TaO2(100)/Cu2SnTe3(101) interface, lattice match 2 by r2SCAN+rVV10 → W_sep 0.592 J m⁻², smallest cross-interface atomic separation 2.14 Å, contact potential 0.199 eV
Ir on a GaSb(110) substrate by r2SCAN with HSE06 band edges (remark: this method failed a lab check: a barrier's change between two contacts on one III–V crystal; this method failed a lab check: a barrier's change between two nitrides or other such compounds on Si or Ge) → barrier height ΦBn 0.274 eV, barrier height ΦBp 0.264 eV